Computed values

formula, symmetry, method, result
ScMgPdPt, P4mm, DFT (r2SCAN), Drude plasma energy ħΩ_p 6.16 eV; Fermi-surface rms average of vF 7.78 ×10⁵ m/s; ρ0 × λ 10.7 ×10⁻¹⁶ Ω m²
Ba2LaTaO6, Fm-3m, DFT (r2SCAN), calculated band-gap energy 4.06 eV